Crystal & System & Functional & Remark & ΔE_a vs Ni self-diffusion, vacancy hop (barrier difference − binding) [eV] \\
\hline
Bi on Ni's site in amorphous Ni60Nb40 & mean over sites & PBEsol on r2SCAN geometries & the same calculation in r2SCAN missed its lab check; a learned potential made the glass; only 1 site gave a value; sites were chosen for an easy hop of the host's atom & -0.58 \\
Ni-site Si in amorphous Ni₅₀Zr₅₀ & mean over sites & r2SCAN & this method missed its lab check; a learned potential made the glass; only 2 sites gave a value; sites were chosen for an easy hop of the host's atom & 0.24 \\